First-principles data

Formula	Space group	System	experiment	Theory	Result
SrPt2Ge2	I4/mmm	wavelength: 633, thickness: 10	-	GGA-PBE	C* 12; solar absorptance αs (flat surface) 42 %; visible light transmittance of a film 10 nm thick 44 %; bandwidth of hyperbolic dispersion 0.00 eV; ΔR between polarizations at 633 nm 8 points
TlTaO3	P4/nmm	-	-	r²SCAN	mean atomic volume 13.5 Å³/atom
LiYMgBr6	P312	-	-	HSE	computed Eg (direct) 5.30 eV
Li2MgIn	Fm-3m	-	-	r²SCAN	D_calc 3.42 g cm⁻³; E_compound − E_competing phases 23 meV per atom; cohesive energy 2.09 eV/atom; total density of states (TDOS) at EF 0.29 per eV per atom
Li4CuCl5	Cmmm	-	-	r2SCAN+rVV10	me* 0.52 m₀
BaC2	R-3m	-	BaC2 (I4/mmm): formation enthalpy = -18 kcal/mol (298 K)	r2SCAN+rVV10	E_form -0.06 eV/atom
BiCuTe2	R-3m	-	-	HSE	mean atomic volume 27.0 Å³/atom
SrBrO2(ClO2)	Cm	-	-	r²SCAN	static dielectric constant κ 6.3
Pb2GeCl6	P212121	-	-	r2SCAN+rVV10	E_form -1.26 eV/atom
Nb4CoP	P4/mcc	-	-	r2SCAN+rVV10, from the Fermi surface	mean plasma frequency 2.39 eV
BPS4	I222	-	-	r2SCAN+rVV10	magnetization M 0.00 μB/atom
Cs2HfCl6	P-3m1	-	Cs2HfCl6 (Fm-3m): density = 3.9 g/cm³ (single crystal)	r²SCAN	D_calc 3.81 g cm⁻³; E_compound − E_competing phases -66 meV per atom; cohesive energy 4.06 eV/atom
AgPbBr3	R3c	-	-	r2SCAN+rVV10	E_form -0.77 eV/atom
NaPd2	Fd-3m	-	-	r²SCAN	electrical resistivity due to phonon scattering at 300 K in the direction of highest conductivity, calculated with r²SCAN 9.90 μΩ cm; r2SCAN electrical resistivity anisotropy ratio (max/min) 1; phonon-limited resistivity at 77 K from the Ziman formula (r2SCAN) 1.84 μΩ cm; temperature coefficient of resistivity (TCR) due to electron-phonon scattering at 300 K, calculated with r2SCAN 0.35 % per K; Drude relaxation time at 300 K 19.1 fs; unscreened plasma frequency ωp from the r²SCAN functional 5.08 eV
Na2Be2O3	C2/m	-	-	r²SCAN	high-frequency dielectric constant 2.64; min. optical phonon freq. 164 cm^-1; ω_max(Γ) with LO–TO splitting 1106 cm^-1; dielectric factor 1/ε∞ − 1/ε0 in the Fröhlich coupling 0.259
KNaReH9	P-62m	-	-	r2SCAN+rVV10	mean atomic volume 10.1 Å³/atom
Zn2Al2O5	P21	-	-	r²SCAN	magnetization M 0.00 μB/atom
Y2S3	R-3c	-	-	PET-OMat	isochoric thermal pressure coefficient γV (ML potential, 300 K) 1.81 MPa/K
BaAu2Ga2	I4/mmm	-	-	r²SCAN	solar absorptance αs (flat surface) 36 %; plasmonic quality factor −ε1/ε2 at 633 nm 0.28; R(633 nm) 64 %; visible light transmittance of a film 10 nm thick 24 %; ΔR between polarizations at 633 nm 9 points; second-highest principal plasma energy divided by the highest 1
Li2HgZrF8	I-4	-	-	HSE	computed Eg (direct) 6.34 eV
CsMg2BiTe	I4mm	-	-	r2SCAN+rVV10	computed band gap Eg 1.69 eV
Ba4GeTe2	I-42d	temperature: 300	-	Boltzmann equation in r2SCAN	lattice thermal conductivity (κxx + κyy + κzz)/3 at 300 K in r2SCAN 0.65 W m⁻¹ K⁻¹
Pt5SiH2	P4/mmm	-	-	r²SCAN	magnetization M 0.00 μB/atom
CsHI2Cl2	C2/m	-	-	DD-r2SCANH with spin-orbit coupling	computed band gap Eg 3.48 eV